Computed values

With r2SCAN, we obtain for a substitutional S impurity at the P site in W2Fe3P (P63/mmc) (substituted fraction x = 1/6) a D(E) averaged from about 0.4 eV below to about 0.4 eV above E_F of 0.828 states/eV per atom, a DOS spin polarization near E_F of -16.47 %, a total spin magnetic moment of the cell of 37.67 μB and a maximum local spin moment of 2.127 μB.
Calculations on Nb5B2P (Fmmm) with r2SCAN yield a D(E) averaged from about 0.4 eV below to about 0.4 eV above E_F of 0.264 states/eV per atom.